Calculated properties

| Formula | System | Theory | Remark | Energy of the initial state relative to the neutral passivated site alone and HCl in the gas [eV] | Energy of the final state relative to the neutral passivated site alone and HCl in the gas [eV] |
|---|---|---|---|---|---|
| As dangling-bond centre with one As, one Ga and one In neighbour near the interface of Al2O3 and As-terminated In0.5Ga0.5As(001) | 1.3 Å into the In0.5Ga0.5As from interface 1, the upper As-terminated (001) face of In0.5Ga0.5As against Al2O3, total charge 0, reaction: among the atoms of As-H + HCl, a step that breaks As-H and As-H and forms H-H | hybrid DFT (HSE06) | one path at one site in one model; not checked against measurements | -0.63 | 0.27 |